DFT results

Within DFT (PBEsol), Mg2RhAu (space group P4/mmm) is found to have a D(E) averaged from about 0.2 eV below to about 0.2 eV above EF of 0.293 states/eV per atom, an avg. Fermi velocity vF of 6.469 10⁵ m/s, a Hill-averaged shear modulus GH of 48.44 GPa, an E_VRH of 126.9 GPa, a C11 of 141.0 GPa and a C12 of 104.7 GPa.
the Y8C4Bi (1 1 0) surface (space group C2/m) (film 3.5 angstroms in thickness) was studied in DFT (r2SCAN), where its D(E) averaged from about 0.2 eV below to about 0.2 eV above EF equals 0.686 states/eV per atom.